Calculated properties

r2SCAN meta-GGA gives caesium hexafluoroosmate(V) (CsOsF6) (R-3m) a wavenumber of the lowest-lying optical phonon at the Brillouin zone centre (negative if imaginary) of -40.11 cm-1.

GGA-PBEsol gives RbMgSbI6 (P312) a wavenumber of the lowest-lying optical phonon at the Brillouin zone centre (negative if imaginary) of 21.23 cm-1, an ε_∞ (isotropic average) of 4.372, a zero-frequency electronic refractive index (directional average) of 2.091 and a birefringence Δn (n_e − n_o) of -0.319.

PET-OMat-S (machine-learned potential) gives Hg5Zn2Te7 (I-4m2) a wavenumber of the lowest-lying optical phonon at the Brillouin zone centre (negative if imaginary) of 20.42 cm-1, a direction-averaged lattice contribution to the thermal conductivity at room temperature of 1.110 W m⁻¹ K⁻¹, a lattice thermal conductivity perpendicular to the c axis at room temperature of 1.298 W m⁻¹ K⁻¹ and an average lattice thermal conductivity of the isotopically pure crystal at room temperature of 1.115 W m⁻¹ K⁻¹.

PET-OMat-S (machine-learned potential) gives LiMgHgSb (F-43m) a wavenumber of the lowest-lying optical phonon at the Brillouin zone centre (negative if imaginary) of 66.20 cm-1.

r2SCAN meta-GGA predicts that CsRbHOCl (P1) (ε_biax = +1.5% in the (001) plane, all other strains zero) has a wavenumber of the lowest-lying optical phonon at the Brillouin zone centre (negative if imaginary) of 31.28 cm-1.

r2SCAN meta-GGA gives MgCu2SiSe4 (Pmn21) (+1.2% uniaxial strain along [010]) a wavenumber of the lowest-lying optical phonon at the Brillouin zone centre (negative if imaginary) of 45.16 cm-1, an ε_∞ (isotropic average) of 7.042 and a zero-frequency electronic refractive index (directional average) of 2.654.

GGA-PBEsol predicts that TaMo2N (C2/m) has a wavenumber of the lowest-lying optical phonon at the Brillouin zone centre (negative if imaginary) of 122.5 cm-1.

GFN1-xTB (tight binding) predicts that ordered Si0.5Ge0.5 (P-6m2) (applied [0001]–[11-20] shear of +1.2%) has a wavenumber of the lowest-lying optical phonon at the Brillouin zone centre (negative if imaginary) of 49.79 cm-1.

PET-MAD-S 1.6 (machine-learned potential) gives AgInAt4 (I-4) a wavenumber of the lowest-lying optical phonon at the Brillouin zone centre (negative if imaginary) of 26.07 cm-1.

r2SCAN meta-GGA gives post-perovskite magnesium metagermanate (Cmcm) a wavenumber of the lowest-lying optical phonon at the Brillouin zone centre (negative if imaginary) of 127.9 cm-1, an ε_∞ (isotropic average) of 3.648 and a zero-frequency electronic refractive index (directional average) of 1.910. In experiments on MgGeO3 (phase not stated), the refractive index is 1.759 (at 589 nm, greatest principal value).

PBEsol+D3(BJ) gives MgCd2S2Se (Imm2) (external pressure of 3 GPa) a wavenumber of the lowest-lying optical phonon at the Brillouin zone centre (negative if imaginary) of 34.40 cm-1.

r2SCAN meta-GGA predicts that ordered Hf0.5Zr0.5O2 (P-4m2) has a wavenumber of the lowest-lying optical phonon at the Brillouin zone centre (negative if imaginary) of 81.57 cm-1 and a lattice thermal conductivity in the c direction at room temperature of 3.111 W m⁻¹ K⁻¹.

r2SCAN meta-GGA gives Pb4SnS4Se (R-3m) a wavenumber of the lowest-lying optical phonon at the Brillouin zone centre (negative if imaginary) of -43.49 cm-1.

DFT-LDA predicts that ordered Sn0.125Ge0.625Si0.25 (Cmm2) ((001) biaxial strain, ε = +4.5%) has a wavenumber of the lowest-lying optical phonon at the Brillouin zone centre (negative if imaginary) of 74.55 cm-1.

GFN1-xTB (tight binding) predicts that HfW4Se10 (P-3m1) has a wavenumber of the lowest-lying optical phonon at the Brillouin zone centre (negative if imaginary) of 13.52 cm-1.

r2SCAN meta-GGA gives Nb2FePtSn2 (I-42d) (ε_biax = +3% in the (100) plane, all other strains zero) a wavenumber of the lowest-lying optical phonon at the Brillouin zone centre (negative if imaginary) of 82.45 cm-1.

GGA-PBEsol predicts that CaGa2SiN4 (I-42m) (external pressure of 6 GPa) has a wavenumber of the lowest-lying optical phonon at the Brillouin zone centre (negative if imaginary) of 194.8 cm-1, an ε_∞ (isotropic average) of 5.874 and a zero-frequency electronic refractive index (directional average) of 2.424.

GGA-PBEsol gives Li3BrICl (Cc) (-1.5% biaxial strain in the (100) plane) a wavenumber of the lowest-lying optical phonon at the Brillouin zone centre (negative if imaginary) of 32.65 cm-1, an ε_∞ (isotropic average) of 2.997 and a zero-frequency electronic refractive index (directional average) of 1.731.

PET-OMAD-S (machine-learned potential) predicts that AuCu I (under uniaxial strain of +1% in the [100] direction) has a wavenumber of the lowest-lying optical phonon at the Brillouin zone centre (negative if imaginary) of 145.4 cm-1.

PET-OMat-S (machine-learned potential) gives zinc carbodiimide (ZnCN2) (R-3m) a wavenumber of the lowest-lying optical phonon at the Brillouin zone centre (negative if imaginary) of 154.5 cm-1.

HSE06 hybrid DFT gives NbRuCo2 (P4/mmm) (applied [001]–[110] shear of +4.5%) a wavenumber of the lowest-lying optical phonon at the Brillouin zone centre (negative if imaginary) of 168.7 cm-1.

HSE06 hybrid DFT gives ordered BeCdS0.5Te1.5 (Pmm2) (lattice parameters set to Be2Hg2STe3 values) a wavenumber of the lowest-lying optical phonon at the Brillouin zone centre (negative if imaginary) of 30.96 cm-1.

HSE06 hybrid DFT predicts that CdZn4S2Te3 (R3m) (+1.6% biaxial strain in the (10-10) plane) has a wavenumber of the lowest-lying optical phonon at the Brillouin zone centre (negative if imaginary) of 29.72 cm-1.

GGA-PBEsol gives GaAlO3 (R3c) a wavenumber of the lowest-lying optical phonon at the Brillouin zone centre (negative if imaginary) of 189.1 cm-1, a direction-averaged lattice contribution to the thermal conductivity at room temperature of 16.44 W m⁻¹ K⁻¹, a lattice thermal conductivity perpendicular to the c axis at room temperature of 15.48 W m⁻¹ K⁻¹, a lattice thermal conductivity in the c direction at room temperature of 18.37 W m⁻¹ K⁻¹ and an average lattice thermal conductivity of the isotopically pure crystal at room temperature of 16.57 W m⁻¹ K⁻¹.